DFT results

At the HISS level, tetragonal RbNa2SbO4 (space group I-42m) (+1% biaxial strain in the (001) plane) shows a computed smallest direct gap of 5.334 eV. According to MACE-MPA-0 (machine-learned potential), tetragonal Mg2Sc2Ni (space group I4/mmm) (+2% biaxial strain in the (001) plane, other dimensions held) (remark: without LO-TO splitting) has a highest zone-center phonon frequency of 230 cm-1.